| formula | space group | case | theory | separation of the neighboring carbon atoms pulled apart most under tensile loading to 12.5% strain [Å] | separation of the neighboring carbon atoms pulled apart most under tensile loading to 15% strain [Å] | separation of the neighboring carbon atoms pulled apart most under tensile loading to 17.5% strain [Å] | separation of the neighboring carbon atoms pulled apart most under tensile loading to 20% strain [Å] | separation of the neighboring carbon atoms pulled apart most under tensile loading to 22.5% strain [Å] | separation of the neighboring carbon atoms pulled apart most under tensile loading to 25% strain [Å] |
|---|---|---|---|---|---|---|---|---|---|
| C | Fd-3m | under a constant hydrostatic tension of 2 GPa, in tension along [100], other stresses relaxed, stress and strain counted from the hydrostatic state | r²SCAN | 1.606 | 1.622 | 1.638 | 1.655 | 1.672 | 1.689 |